Simulation summary

When Zr₂GeSiO₈ (I-4, no. 82) is calculated with DFT-r2SCAN, the atomic volume is 10.2 Å3/atom. When MnSeTe (P2₁/c, no. 14) (+1.2% [001] uniaxial strain) is calculated with DFT-PBEsol, the maximum distance from Te to its first-shell neighbors is 2.858 Å and the mean transverse normal strain is -0.141 %. We ran DFT-r2SCAN on In₂GaSb₃ (Imm2, no. 44) (-3% [010] uniaxial strain) and found that its computed band gap Eg is 0.00 eV. When LaHg₂ (P6/mmm, no. 191) (ε_biax = -1% in the (0001) plane) is calculated with AM05, the DOS within ~0.2 eV of EF is 0.797 states/eV per atom, the ⟨vF⟩ is 4.845 10⁵ m/s and the mean in-plane stress (negative in compression) is -2.102 GPa.